DFT results

[r2SCAN] Mn3Co2IrGe6 (space group Cmmm) (remark: doubtful: it includes the strain energy of another functional's geometry): ΔEf = -0.08 eV atom⁻¹
[PBE] BSb (space group F-43m): V/N = 18.4 A^3/atom
[vdW-DF-cx] Al1 B2 Ga1 N6 Sc2 (space group Cm): hole eff. mass (directional harmonic avg.) = 0.984 mₑ
[PET-OMat-S (machine-learned potential)] (0001)-oriented In2 Li1 surface (space group P3̄m1), film 14.4 angstroms in thickness: E_surf = 0.63 J m-2
[RPBE] (100)-oriented B2 Mg1 O6 Sr2 surface (space group C2/m), film 11.8 angstroms in thickness: ionization potential (IP) = 3.90 eV
[PBEsol] Hg1 Mn1 Se1 Te1 (space group P3m1) (remark: not the ground state): magnetization M = 1.23 Bohr magnetons per atom
[PBEsol] diamond cubic Si (space group Fd-3m), (111) surface, 15.7 Å film, hydrogen-capped: calculated minimum direct energy gap = 1.606 eV [measured: bulk Si (Fd-3m): smallest direct gap = 3.4 eV (300 K)]
[r2SCAN+rVV10] S3 Se4 Te1 W4 (space group Pm): average distance d_avg from S to the 3 nearest atoms = 2.414 Å, average distance d_avg from Te to the 3 nearest atoms = 2.712 Å
[HSE06] In2Ga3AlN6 (space group P3m1): calculated widest gap in the density of states around EF = 1.854 eV, calculated occupied-unoccupied gap = 1.854 eV
[rev-vdW-DF2] Bi3 Ga1 In3 Sb1 (space group Pmm2): density of electronic states g(E) within roughly 0.4 eV on either side of the Fermi level = 0.386 states/eV per atom
[WC] Pt2Ni (space group P-3m1), (0001) surface, 12.9 Å film: density of electronic states g(E) within roughly 0.2 eV on either side of the Fermi level = 1.495 states/eV per atom, electron spin polarization in an energy window around EF = -60.10 %, largest atomic spin magnetic moment = 0.918 μ_B
[LDA] (010)-oriented Pt1 Si2 Ti1 surface (space group Pmc2₁), film 18.7 angstroms in thickness: density of electronic states g(E) within roughly 0.2 eV on either side of the Fermi level = 0.573 states/eV per atom
[r2SCAN] NiSi (space group Pmmn), (010) surface, 13.1 Å film: work function = 4.92 eV [measured: NiSi (Pnma): work function = 4.7 eV]
[PET-OMat-S (machine-learned potential)] F4 Fe1 Mg1 (space group Cmmm) (remark: without LO-TO splitting): highest optical phonon frequency at Γ = 482 cm⁻¹
[PW91] (112̄0)-oriented Hf1 Ti2 surface (space group P6̄m2), film 11.6 angstroms in thickness: calculated energy gap = 0.00 eV
[PBE+D3(BJ)] (112̄0)-oriented Cd2 S1 Se1 surface (space group P3m1), film 4.2 angstroms in thickness: CBM depth below vacuum = 3.51 eV
[PBE] (112̄0)-oriented Li2 Nb1 O6 Sb1 surface (space group R3̄), film 7.8 angstroms in thickness: calculated energy gap = 2.01 eV
[CHGNet 0.3.0 (machine-learned potential)] (101)-oriented L10 NiPt surface, film 17.4 angstroms in thickness: E_surf = 1.24 J m-2
[r2SCAN] Al6 As7 Ga2 P1 (space group Cm): V/N = 22.6 A^3/atom
[PBEsol] Mo6InAs (space group Pm-3), neutral O interstitial, 32-atom cell: density of electronic states g(E) within roughly 0.4 eV on either side of the Fermi level = 0.568 states/eV per atom
[PBEsol] Hg5In2Te8 (space group I-4m2): a = 9.132 Å, cell parameter along the c axis = 12.44 Å
[PBEsol] Al4 As3 P1 (space group I4̄2m): hole eff. mass (directional harmonic avg.) = 0.259 mₑ, Voigt–Reuss–Hill shear modulus = 40.89 GPa, Young's modulus (Voigt–Reuss–Hill average) = 104.0 GPa, C11 = 112.6 GPa, C12 = 57.38 GPa, C13 = 57.41 GPa
[PBE+D3(BJ)] Ge1 S1 Se3 Sn1 (space group Cm), atomically thin sheet, N = 4 layers (remark: doubtful): CBM depth below vacuum = 5.81 eV
[AM05] As1 Br1 Cs1 Lu1 (space group P6̄m2), Oᵢ× center, 32 atoms/cell: net spin magnetisation per cell = 1.999 μ_B, largest atomic spin magnetic moment = 0.479 μ_B
[PBEsol] C1 Ge1 Si2 (space group Pmm2): density of electronic states g(E) within roughly 0.4 eV on either side of the Fermi level = 0.146 states/eV per atom
[PBEsol] Al1 B1 Ga2 N2 P2 (space group Pm): ΔEf = -0.41 eV atom⁻¹
[PBE] (001)-oriented Mg1 O2 Zn1 surface (space group I4₁/amd), film 4.3 angstroms in thickness: E_surf = 0.71 J m-2
[r2SCAN] Co2 Ir1 Ta1 (space group P4/mmm), Co_Ta× center, 32 atoms/cell (remark: doubtful): net spin magnetisation per cell = 19.17 μ_B
[PBEsol] (001)-oriented As2 Pt1 surface (space group C2/m), film 22.1 angstroms in thickness: density of electronic states g(E) within roughly 0.2 eV on either side of the Fermi level = 0.389 states/eV per atom
[PBEsol] CdHg2S3 (space group P3m1), Cu substituting for Cd, 1 in 4 (remark: doubtful: the moment doesn't fit the electron count, so bands are partly filled on this k-mesh): net spin magnetisation per cell = 0.500 μ_B, largest atomic spin magnetic moment = 0.134 μ_B
[LDA] (010)-oriented As1 Ga1 In2 Sb2 surface (space group Imm2), film 13.3 angstroms in thickness: work function = 4.55 eV
[LDA] HfTiS6 (space group Pm) (remark: doubtful: it includes the strain energy of another functional's geometry): ΔEf = -1.36 eV atom⁻¹